{"compound": "MnCo2Al", "space_group": "Fm-3m", "method": "rMS-RPBEl", "average DOS within approximately ±0.4 eV of the Fermi level [states/eV per atom]": 0.637, "spin polarisation of the electronic states near the Fermi level [%]": 61.01, "highest spin moment of any atom [Bohr magnetons]": 2.736}
{"compound": "AlAg", "space_group": "P3m1", "system": "Au atom occupying an Ag lattice site (site 3 of 3), 16.7% Au", "method": "DFT-PBEsol", "average DOS within approximately ±0.4 eV of the Fermi level [states/eV per atom]": 0.332}
{"compound": "RhGdSi", "space_group": "Pnma", "method": "DFT-HSE06", "average DOS within approximately ±0.4 eV of the Fermi level [states/eV per atom]": 0.354, "spin polarisation of the electronic states near the Fermi level [%]": 6.11, "highest spin moment of any atom [Bohr magnetons]": 7.142}
{"compound": "δ′-NbN", "space_group": "P63/mmc", "system": "Lu substituting for Nb, 1 in 18", "method": "DFT-r2SCAN", "average DOS within approximately ±0.4 eV of the Fermi level [states/eV per atom]": 0.258}
{"compound": "Rh₂CaGe₂", "space_group": "I4/mmm", "system": "neutral missing Ge atom, 25-atom cell", "method": "DFT-PBEsol", "average DOS within approximately ±0.4 eV of the Fermi level [states/eV per atom]": 0.438}
{"compound": "SnZn₂Zr₅", "space_group": "Fmmm", "system": "neutral missing Zn atom (site 1 of 2), 32-atom cell", "method": "DFT-HSE06", "average DOS within approximately ±0.4 eV of the Fermi level [states/eV per atom]": 0.946}
{"compound": "ScNi2Al3", "space_group": "P63/mmc", "system": "neutral Al vacancy (4-fold site), 48-atom cell", "method": "r2SCAN+rVV10", "average DOS within approximately ±0.4 eV of the Fermi level [states/eV per atom]": 0.375}
{"compound": "In₉Sc₂Ca", "space_group": "P4/mmm", "method": "DFT (LDA)", "average DOS within approximately ±0.4 eV of the Fermi level [states/eV per atom]": 0.490}
{"compound": "Sc₄GeS₂", "space_group": "P2₁/m", "system": "Pb atom occupying a Ge lattice site, 1 in 4", "method": "DFT-r2SCAN", "average DOS within approximately ±0.4 eV of the Fermi level [states/eV per atom]": 0.608}
{"compound": "MoSi₅C₆", "space_group": "P3m1", "system": "neutral missing Si atom (site 1 of 5), 48-atom cell", "method": "DFT-PBEsol", "average DOS within approximately ±0.4 eV of the Fermi level [states/eV per atom]": 0.218}
{"compound": "Sn₂CuPd₅", "space_group": "Pbam", "system": "neutral missing Pd atom (site 2 of 3), 32-atom cell", "method": "DFT-PBEsol", "average DOS within approximately ±0.4 eV of the Fermi level [states/eV per atom]": 0.356}
{"compound": "GaAu₂Sr₅", "space_group": "Fmmm", "system": "Hg atom occupying a Ga lattice site, 1 in 4", "method": "DFT-PBEsol", "average DOS within approximately ±0.4 eV of the Fermi level [states/eV per atom]": 0.779}